The B(i) defect in baddeleyite-type HfO2 (net spin moment: 1 μB for charge -2, 0 μB for charge -3, metastable defect configuration for charge -2) was studied in r²SCAN (remark: one charge is never the lowest (negative U); such energies were too low in their lab check), where its vertical photoionization energy (electron release from charge -3) equals 1.70 eV.